According to r2SCAN-D4//ωB97X-D3(BJ), the gas-phase ion-pair formation e⁻ + PMe2 → PMe⁺ + CH3⁻ + e⁻ (remark: not checked against measurements) has a thermochemical reaction threshold ΔE(0 K) of 11.81 eV. At the HISS level, a Si vacancy close to the SiO2/4H-SiC interface, SiO2 covering both polar faces of the 4H-SiC (SiO2 on carbon-face (000-1) 4H-SiC, site in the SiC 1.3 Å away from interface 2, with 4 nearest-neighbour C) (remark: one site in one model; a metastable level in HSE06; the defect moves or rebonds away from this site; the same calculation in HSE06 missed its lab check) shows a +1/0 trap level above the valence band edge of 4H-SiC of 3.09 eV and a 0/-1 trap level above the valence band edge of 4H-SiC of 2.80 eV.